Q: What does rev-vdW-DF2 give for Mn at the coincidence interface of Cu(111) with two sheets of 2H-MoS2 (A = 1.04 nm² per solute, coincidence lattice of 19:12 surface meshes, azimuthal rotation 6.6°, MoS2 strained by -0.2% and -0.2%) (remark: the same calculation in r2SCAN missed its lab check; an idealized interface, with no sites tried inside the MoS2)?
A: The solute-induced change in the work of separation per solute atom in the Rice-Wang model, solute on the Cu side after fracture (negative = embrittling) is 0.14 eV.